Computed values

At the HSE06 level, the (10-10) surface plane of trigonal LaCrTeO<sub>6</sub> (No. 163) (terminated by Cr (out of CrTe), with a half layer of O, a half layer of O, Te (out of CrTe) and La<sub>2</sub>O<sub>4</sub> beneath, from the bulk band edges) shows an electron affinity χ of 2.2 eV. According to HSE06, the (21-34) surface plane of rhombohedral gadolinium molybdenum oxide Gd<sub>6</sub>MoO<sub>12</sub> (No. 148) (GdO<sub>2</sub>-terminated, with Gd<sub>4</sub>MoO<sub>8</sub> beneath, from the bulk band edges) has an electron affinity χ of 2.6 eV.